First-principles data

crystal, system, functional, distance between Cl and its nearest Ga neighbour [Å], Cl–Ga stretching force constant for the nearest Ga atom [eV/Å²], distance from Cl to each of its 2nd to 3rd closest Ga neighbors [Å], radial force constant k_r between Cl and each of the 2nd to 3rd closest neighbouring Ga atoms [eV/Å²]
β-Ga2O3, "Cl at the O position, +1 charged defect at the 3-coordinated O site linking two Ga-centered octahedra", DFT (r2SCAN), 2.28, 5.3, 2.39, 3.0